Simulation summary

According to HISS + one-dimensional multiphonon theory with HSE06 coupling, C on O's site in alpha-quartz SiO2 (space group P3221) (net spin 1 μB at charge -1 and 0 μB at charge -2) (remark: one vibration describes it poorly; other routes probably dominate; the repulsion is overstated; such values missed their lab check badly, and real capture can be far faster) has a σ_n (direct multiphonon, 300 K, q = -1) of 1.2e-21 cm².
At the rev-vdW-DF2 level, CH3C overlayer on Mo(110) (1.12 nm² cell) shows a WF at 0.9 per nm² of 4.63 eV, a mean atoms-in-molecules (Bader) net charge per adsorbate at 0.9 per square nanometre of -0.87 e, a WF at 1.8 per nm² of 4.44 eV, a mean atoms-in-molecules (Bader) net charge per adsorbate at 1.8 per square nanometre of -0.87 e, a WF at 3.6 per nm² of 4.16 eV and a mean atoms-in-molecules (Bader) net charge per adsorbate at 3.6 per square nanometre of -0.89 e.
According to transition-state theory on CCSD(T)//ωB97M-V, the gas-phase reaction AsH2(iPr) → AsH + C3H8 (remark: not checked against measurements; the products need a change of spin) has a log10 of the HPL rate constant k∞ in s⁻¹ at 200 °C of -9.3, a log10 of the HPL rate constant k∞ in s⁻¹ at 300 °C of -5.4 and a log10 of the HPL rate constant k∞ in s⁻¹ at 400 °C of -2.6.
According to B2GP-PLYP-D3(BJ)//ωB97X-D3(BJ), the gas-phase dissociation In(NMe2)3 → In(NMe2)2 + NMe2 (remark: not checked against measurements) has a bond cleavage energy at 0 K of 2.34 eV.
According to r²SCAN+rVV10, the band of the antisymmetric C-H stretch of CH3 bonded to C (2 modes per cell) at the reacting site after the step OH* + EtSH → SEt* + H2O on hydroxylated m-HfO2(-111) with 2.3 terminal and 2.3 bridging OH groups per nm² (1.3 nm² cell) (remark: such values missed their lab check in r2SCAN+rVV10; the product may have lower forms) has an intensity-weighted band center in the harmonic approximation of 3082 cm^-1, an anharmonic wavenumber estimated from a Morse potential of 2953 cm^-1 and a harmonic frequency with H replaced by D of 2281 cm^-1.
At the HSE level, a dangling bond of C3≡Si• type near the SiO2/4H-SiC(11-20) interface (0.8 Å into the 4H-SiC from interface 1, total charge 0, reaction: Si• + H2 → Si-H + H) (remark: one path at one site in one model; this method missed its lab check) shows a barrier for the forward reaction of 0.70 eV, an E_TS − E_FS of 0.07 eV and a ΔE = E_final − E_initial of 0.63 eV.
According to r²SCAN-D4/SMD//B3LYP-D4 with no outer waters, the aqueous binding of C6H4O2²⁻ to [Co(H2O)6]²⁺ yielding [Co(C6H4O2)(H2O)4] + 2 H2O (ligand, in any protonation state: catecholate) (remark: the same calculation in ωB97M-V/SMD missed its lab check; the method's mean absolute error on like measurements is 8.8 log units) has a log10 of the association constant at 25 °C of 24.7.
According to r²SCAN+rVV10, GaN (wurtzite), Mg content 8.33% and Ti content 8.33% of cation sites (stress-free, one quasi-random Ga40Mg4Ti4N48 cell, single domain) has a frozen-ion piezoelectric stress coefficient e33 of -0.88 C m⁻², an internal-strain contribution to the piezoelectric constant e33 of 1.87 C m⁻² and a frozen-ion elastic constant C33 of 430 GPa.
At the r²SCAN ΔSCF level, a Zn atom (neighbours O at 1.90, 1.93 and 1.96 Å; H at 1.73 Å; nearest metal In at 3.04 Å; 1.73 Å from the defect) at interstitial H (charge -1; as H on metal; nearest metals Zn at 1.7 Å, In at 1.8 Å, In at 2.8 Å, Ga at 3.3 Å and Zn at 3.5 Å) in a-InGaZnO4 (cooling rate 3 K/ps) (remark: not checked against measurements; a learned potential made the glass; usually not the lowest form at this charge; without the cell's charged background, about 0.2 eV higher per unit of positive charge) shows a ΔE_B(Zn 2p) with respect to the pristine-film Zn average of -0.07 eV.
At the DD-RSH-CAM + a hydrogenic model with r²SCAN's band mass level, the Au interstitial in InP (indium phosphide) (remark: a lower state may be missing; spin-orbit coupling matters here, and is left out; less sure for a partly filled d or f shell; this method missed its lab check) shows a (+1/0) thermodynamic transition level above the valence band edge of 1.45 eV and a (+1/0) thermodynamic transition level below the conduction band edge of 0.00 eV.
At the HSE level, D022 HfGa3 (space group I4/mmm) (remark: not checked against measurements) shows an A_FS (sum of spin-up and spin-down) of 20.2 Å⁻², a ⟨v_F⟩ of 10.6 ×10⁵ m/s and a N(E_F) of 0.210 states/(eV atom).
At the optB88-vdW//r²SCAN+rVV10 level, an inhibitor layer of trimethoxy(propyl)silane (bound by Si(nPr)(OMe)3 → SiC5H13O2* + CH3O*) on bare TiN(100) slab (1.78 nm² cell) (remark: r2SCAN+rVV10 missed its lab check on layers' densities and losses; its electronic state is in doubt) shows a coverage-dependent reaction energy per added molecule (0 to 0.6 molecules per nm²) of -1.81 eV, a coverage-dependent reaction energy per added molecule (0.6 to 1.1 molecules per nm²) of -2.04 eV, a coverage-dependent reaction energy per added molecule (1.1 to 1.7 molecules per nm²) of -1.72 eV and a coverage-dependent reaction energy per added molecule (1.7 to 2.2 molecules per nm²) of -0.05 eV.